| compound | symmetry | case | functional | result |
|---|---|---|---|---|
| orthorhombic In2 O5 Si1 | Pnnm, orthorhombic | evaluated at temperature T = 600 K | DFT-r2SCAN | frequency at 50% cumulative lattice thermal conductivity for 100 nm grains 63 cm-1; frequency at 90% cumulative lattice thermal conductivity for 100 nm grains 176 cm-1 |
| Ag2BiAlS4 | Pmn21 | at 300 K | DFT-r2SCAN | frequency at 50% cumulative lattice thermal conductivity for 100 nm grains 28 cm-1; frequency at 90% cumulative lattice thermal conductivity for 100 nm grains 180 cm-1 |
| monoclinic Bi2 Mn1 Ni1 O6 | C2/c, monoclinic | evaluated at temperature T = 600 K | r2SCAN+U | frequency at 50% cumulative lattice thermal conductivity for 100 nm grains 52 cm-1; frequency at 90% cumulative lattice thermal conductivity for 100 nm grains 270 cm-1 |
| BiIn2S4 | Imma | In 3d5/2 core level | DFT-HSE06 | core-level binding energy referenced to the Fermi level 442.01 eV |